r2SCAN meta-GGA gives SrAg₂Al₁₀ (Fmmm, no. 69) an Im ε_inter at ħω = 0.5 eV of 167, an Im ε_inter at ħω = 0.75 eV of 103, an Im ε_inter at ħω = 1 eV of 73, an Im ε_inter at ħω = 1.25 eV of 47, an Im ε_inter at ħω = 1.5 eV of 38 and an Im ε_inter at ħω = 2 eV of 28.

r2SCAN meta-GGA predicts that Ti₅NbFe₄ (P4/mmm, no. 123) has an Im ε_inter at ħω = 3 eV of 31 and an Im ε_inter at ħω = 5 eV of 11.

r2SCAN meta-GGA predicts that Ba₃Zn₄Si₄ (Immm, no. 71) has an Im ε_inter at ħω = 0.5 eV of 19, an Im ε_inter at ħω = 0.75 eV of 16, an Im ε_inter at ħω = 1 eV of 16, an Im ε_inter at ħω = 1.25 eV of 11, an Im ε_inter at ħω = 1.5 eV of 15 and an Im ε_inter at ħω = 2 eV of 18.

r2SCAN meta-GGA predicts that Pd₄InAl₃ (R3, no. 146) has an Im ε_inter at ħω = 0.5 eV of 20, an Im ε_inter at ħω = 0.75 eV of 57, an Im ε_inter at ħω = 1 eV of 34, an Im ε_inter at ħω = 1.25 eV of 28, an Im ε_inter at ħω = 1.5 eV of 26 and an Im ε_inter at ħω = 2 eV of 16.

r2SCAN meta-GGA gives Ca7Tl3N2 (Cmmm) an Im ε_inter at ħω = 0.5 eV of 10, an Im ε_inter at ħω = 0.75 eV of 6.5, an Im ε_inter at ħω = 1 eV of 5.6, an Im ε_inter at ħω = 1.25 eV of 6.3, an Im ε_inter at ħω = 1.5 eV of 14 and an Im ε_inter at ħω = 2 eV of 14.

r2SCAN+rVV10 gives Ba2Sr4Sb3O2 (I4/mmm) an Im ε_inter at ħω = 0.5 eV of 18, an Im ε_inter at ħω = 0.75 eV of 3.7, an Im ε_inter at ħω = 1 eV of 4.1, an Im ε_inter at ħω = 1.25 eV of 1.3, an Im ε_inter at ħω = 1.5 eV of 0.38 and an Im ε_inter at ħω = 2 eV of 0.80.

r2SCAN meta-GGA predicts that NiPdPt4 (P4/mmm) has an Im ε_inter at ħω = 0.5 eV of 131, an Im ε_inter at ħω = 0.75 eV of 65, an Im ε_inter at ħω = 1 eV of 44, an Im ε_inter at ħω = 1.25 eV of 35, an Im ε_inter at ħω = 1.5 eV of 30 and an Im ε_inter at ħω = 2 eV of 20.

r2SCAN meta-GGA predicts that Ti2CuN (Cmcm) has an Im ε_inter at ħω = 0.5 eV of 53, an Im ε_inter at ħω = 0.75 eV of 48, an Im ε_inter at ħω = 1 eV of 37, an Im ε_inter at ħω = 1.25 eV of 32, an Im ε_inter at ħω = 1.5 eV of 28 and an Im ε_inter at ħω = 2 eV of 19.